When Mn2Fe21B6 (Fm-3m, no. 225) is calculated with r2SCAN meta-GGA (remark: without LO-TO splitting), the ω_max(Γ) is 603 cm-1.